First-principles data

With PET-OMAD-S (machine-learned potential), we obtain for CaZr2Ir2 (space group I4/mmm, no. 139) ((001) biaxial strain, ε = -1.5%) a minimum optical phonon frequency ω_min at the Γ point (imaginary modes negative) of 101.8 cm-1.
Calculations on TiMo3N4 (space group P-3m1, no. 164) with hybrid DFT (HSE06) yield an atomic volume of 9.7 Å³/atom.
Calculations on TiNbMoSi5 (space group P4/mmm) with SOGGA yield a ΔE_f of -0.20 eV atom⁻¹.
Calculations on In2LuAlS6 (space group R3, no. 146) (using the Y2LuAlS6 cell parameters) with optB88-vdW yield a calculated E_gap of 1.24 eV.
With DFT (LDA), we obtain for Pb5S4Te (space group P3m1) a directionally averaged hole effective mass (harmonic mean) of 0.613 m0.
Calculations on Ni2In2SnSb (space group P-4m2, no. 115) with DFT-PBEsol yield an intrinsic resistivity at 300 K of 14.4 μΩ-cm.
With DFT (r2SCAN), we obtain for Rb2ScGaBr6 (space group R-3, no. 148) a minimum optical phonon frequency ω_min at the Γ point (imaginary modes negative) of 10.62 cm-1, an ε_∞ (isotropic average) of 3.657, a long-wavelength index of refraction (isotropic average) of 1.912 and a Δn (n_e − n_o) of -0.030.
With HSEsol, we obtain for LaNiCu2 (space group R3m, no. 160) an electronic density of states near the Fermi level (within about 0.2 eV) of 0.380 states/eV per atom and a Fermi velocity averaged over the Fermi surface of 5.008 10⁵ m/s.
With DFT-PBEsol, we obtain for ordered Sr5Mg0.5Cd0.5 (space group I4/mmm, no. 139) a minimum optical phonon frequency ω_min at the Γ point (imaginary modes negative) of 36.96 cm-1.
With PET-OMAD-S (machine-learned potential), we obtain for KRhS2 (space group P-3m1, no. 164) an atomic volume of 19.7 Å³/atom.
Calculations on CaSiO3 (space group Cmcm, no. 63) with hybrid DFT (HSE06) yield a calculated smallest valence-to-conduction band gap at the same k-point of 5.689 eV.
With hybrid DFT (HSE06), we obtain for Ir4Cu3 (space group R3, no. 146) (remark: without LO-TO splitting) a highest-frequency Γ mode without LO–TO splitting of 226 cm-1.